| compound | space group | method | remark | formation energy from the elements [eV atom⁻¹] |
|---|---|---|---|---|
| BaSrSTe | R3m | DFT (PBEsol) | - | -1.94 |
| Mg4Se3Te | Cm, No. 8 | r2SCAN meta-GGA | - | -1.35 |
| In3AsS2 | Immm, No. 71 | RPA@r2SCAN | - | -0.50 |
| Hf2RuCu | Fm-3m, No. 225 | AM05 | - | -0.38 |
| W2Re2S7Se | P3m1, No. 156 | DFT-LDA | doubtful: it includes the strain energy of another functional's geometry | -0.70 |
| CoNiZnGa | I-4m2, No. 119 | r2SCAN meta-GGA | - | -0.21 |
| La2Y3Ta2O12 | C2/m, No. 12 | WC | doubtful: it includes the strain energy of another functional's geometry | -3.45 |
| AlGa3GeO8 | Cm, No. 8 | optPBE-vdW | doubtful: it includes the strain energy of another functional's geometry | -2.20 |